Q: What does transition-state theory on ωB97M-V//r2SCAN+rVV10 give for MoO2Cl2 adsorbed on a full inhibitor layer of trimethoxy(propyl)silane (bound by Si(nPr)(OMe)3 + H* → SiC5H13O2* + CH4O; 2.8 per nm²) on amorphous SiO₂ with 4.1 OH per 100 Å² of surface (at a gas pressure of 10 Pa, in a 1.45 nm² simulation cell) (remark: not checked against measurements; one patch of a glass that a learned potential made; the slab has a lower form; with estimated vibrations)?
A: The log10(θ) at adsorption-desorption equilibrium for the intact molecule, 400 °C, reactions ignored is -9.9.

Task: estimate the LAK on r2SCAN geometries result for a Zn atom (bonded to 4 O and 1 H; to 5 O without the defect; 1.70 Å from the defect) at an O vacancy holding two H (charge +2; as one H on metal and a hydroxyl; the missing O was bonded to 2 In and 2 Zn; nearest metals Zn at 1.7 Å, Zn at 1.9 Å, In at 2.9 Å, In at 3.4 Å and Ga at 3.5 Å) in amorphous phase of InGaZnO₄ (270 K/ps quench) (remark: such values missed their lab check; a learned potential made the glass; includes a lasting rearrangement of the glass).
Answer: C_Q (e²qQ/h) of ⁶⁷Zn -14.2 MHz

Q: What does HSE give for the SiO₂/4H-SiC(1-100) interface with one nearby C atom replaced by Si (at a depth of 0.2 Å in amorphous SiO₂ from interface 1, with 1 O and 3 Si nearest neighbors) (remark: one site in one model; one charge is only metastable; includes a wider rearrangement of the stack; this method missed its lab check)?
A: The (+2/+1) charge transition level above the VBM of 4H-SiC is -0.22 eV, the E_C − ε(+2/+1) of 4H-SiC is 3.35 eV, the +2/+1 trap level above the valence band edge of amorphous SiO₂ is 1.94 eV and the E_C − E_t (+2/+1, a-SiO₂) is 5.54 eV.

Task: estimate the r2SCAN+rVV10 result for the reaction 1/2 N2(g) → N(surface) on initially bare Ni(100), after adsorbing 16.7 N per nm² (0.96 nm² cell) (remark: this method missed its lab check; a rebuilt layer, which a real surface needn't reach; its electronic state is in doubt).
Answer: mean energy change of the reaction on going from zero to this coverage -0.33 eV and mean differential reaction energy over the coverage step from 12.5 per nm² to this coverage 0.26 eV

Task: estimate the DD-PBE0 on HSE06 geometries result for Ge on Si's site next to interstitial H in 4H-SiC in P63mc (4H polytype, charge 0, spin 1/2, on the quasi-cubic site of Si, about Cs symmetry, nucleus: Si with 4 C at 1.89 to 1.91 Å and 1 H at 1.93 Å, 1.93 Å from the atom with the most spin) (remark: this charge is never the stable one).
Answer: net spin within the atom's Voronoi cell 0.016 electrons

Task: estimate the r²SCAN result for an In atom (neighbours O at 2.06, 2.08, 2.11 and 2.39 Å; nearest metal Ga at 2.97 Å; 5.2 Å from the defect) at an O vacancy holding one H (charge 0; as H on metal; the missing O was bonded to 3 Ga; nearest metals Ga at 1.8 Å, Ga at 1.8 Å, Ga at 2.4 Å, Ga at 3.4 Å and Ga at 3.5 Å) in amorphous ternary oxide containing indium and gallium in a mole ratio of 1 to 5 (remark: not checked against measurements; a learned potential made the glass; this method's Ga and In couplings were 30 to 70% too small in two measured radicals; the isotropic part lacks core polarization; this form is never the stable one in HSE06).
Answer: isotropic hyperfine constant A_iso of ¹¹⁵In 1758 MHz, ¹¹⁵In hyperfine interaction along the principal axis of weakest coupling 1692 MHz, intermediate-magnitude principal value of the ¹¹⁵In hyperfine tensor 1701 MHz and largest-magnitude eigenvalue of the In-115 hyperfine matrix 1881 MHz

Task: estimate the ωB97M-V//ωB97X-D3(BJ) result for gaseous WF3Cl2 (name: dichlorotrifluorotungsten).
Answer: W 5d contribution to the orbital occupied by the extra electron at the optimized anion geometry 67 %, Cl 3p contribution to the orbital occupied by the extra electron at the optimized anion geometry 18 %, F 2p contribution to the orbital occupied by the extra electron at the optimized anion geometry 10 %, portion of the geometry-optimised anion's extra-electron orbital falling outside the shells occupied in the free atoms 4 % and √⟨r²⟩ of the excess-electron orbital at the anion's equilibrium structure 1.6 Å

Task: estimate the ωB97M-V/SMD//B3LYP-D4 with no outer waters and a literature proton hydration energy result for the acid ionization [TaF₄(OH)(H₂O)](aq) ⇌ H⁺(aq) + [TaF₄(OH)₂]⁻(aq) (remark: this method missed its lab check; the method's mean absolute error on like measurements is 4.1 log units).
Answer: acid ionization constant (pK_a) at 25 °C -3.8 and standard Gibbs free energy change for the reaction at 25 °C -21.5 kJ mol⁻¹

Q: What does r2SCAN on HSE06 geometries give for a substitutional Si impurity at the N site (Si_N) in wurtzite GaN in P6₃mc (charge 0, spin 1/2, about C1 symmetry, nucleus: Ga with 4 N at 1.93 to 1.95 Å, 4.99 Å from the atom with the most spin) (remark: the isotropic part lacks core polarization; in a test radical the isotropic part was over 25% off the all-electron value)?
A: The A_iso(⁶⁹Ga) is 24.9 MHz and the anisotropic part (A∥ − a_iso)/2 of the ⁶⁹Ga hyperfine interaction is 3.76 MHz.

Task: estimate the transition-state theory on r2SCAN+rVV10 result for (dimethylamino)dimethyl(3,3,3-trifluoropropyl)silane adsorbed on amorphous Al2O3 with 7.2 OH per nm² (1.11 nm² cell) (remark: not checked against measurements; one patch of a glass that a learned potential made; the slab has a lower form).
Answer: Arrhenius E_des for intact molecular desorption at 250 °C 1.29 eV, log10 of the frequency factor for molecular desorption in s⁻¹ at 250 °C 21.0, log10 of the rate coefficient for molecular desorption in s⁻¹ at 150 °C 5.6, log10 of the rate coefficient for molecular desorption in s⁻¹ at 250 °C 8.6, log10 of the rate coefficient for molecular desorption in s⁻¹ at 350 °C 10.5 and log10 of the rate coefficient for molecular desorption in s⁻¹ at 450 °C 12.0

Q: What does r2SCAN on r2SCAN+rVV10 geometries give for an m-ZrO₂ (111) slab in vacuum (P21/c, 2 cation layers) (clean surface) (remark: not checked against measurements)?
A: The surface energy γ (mean of both faces) is 1.31 J m⁻², the ΔE_tot w.r.t. the bulk P21/c phase is 1012.3 meV per cation and the absolute value of the vacuum-level discontinuity across the film is 0.00 eV.

Q: What does ωB97M-V/SMD//B3LYP-D4 give for the second transition state in the aqueous cleavage of the Si-F bond of Si(OH)F2-F by water (helped by HF) (3 further explicit waters, etchant at 1 mol/L, associative path; at this point: H transfer)?
A: The Si-F Wiberg bond order (bond to the leaving group) is 0.52, the IAO net charge q(Si) of the central atom is 2.04 e and the IAO partial charge of the leaving fluorine atom is -0.64 e.

Q: What does r²SCAN give for monoclinic (P21/c) Hf₀.₅Zr₀.₅O₂ with Al on 6.25% and Y on 6.25% of cation sites and compensating vacancies on 3.12% of O sites (relaxed lattice parameters and positions (zero stress), one Hf₁₄Zr₁₄Al₂Y₂O₆₂ SQS, no configurational averaging) (remark: not checked against measurements)?
A: The ⟨ε_∞⟩ is 4.51.

Task: estimate the RPBE//rev-vdW-DF2 result for oxygen adatom on the (211) surface of rhodium (remark: the same calculation in rev-vdW-DF2 missed its lab check).
Answer: formation energy w.r.t. H₂O(g) + H₂(g) 0.37 eV

Q: What does transition-state theory on rev-vdW-DF2//r2SCAN+rVV10 give for the reaction MoF6 → MoF5* + F* on Cu₂O(100) with 5.6 bridging OH/nm² (model of native copper oxide) (at a gas pressure of 10 Pa, in a 1.43 nm² simulation cell) (remark: this method missed its lab check on sticking probabilities; a spin crossing wasn't calculated; a structure isn't fully relaxed; an electron probably moves on adsorption; the adsorbed molecule is an ion; with estimated vibrations)?
A: The log10 k_fwd (k_fwd in s⁻¹, adsorbed reactant) at 250 °C is 3.1.

Task: estimate the optB88-vdW//r2SCAN+rVV10 result for the reaction Mo(CO)6 → Mo(CO)5* + CO* at a full inhibitor layer of aniline (bound by aniline → C6H6N* + ½ H2; 2.6 per nm²) on clean Mo(110) surface (in-plane cell area 1.54 nm²) (remark: not checked against measurements).
Answer: apparent barrier (transition state vs. separated reactants) 0.94 eV, ΔE‡ (from the adsorbed state) 1.54 eV, change in transition-state energy on inhibition, inhibited minus uninhibited, most favourable site on each surface 5.26 eV and energy change of reaction from isolated reactants to adsorbed products -0.62 eV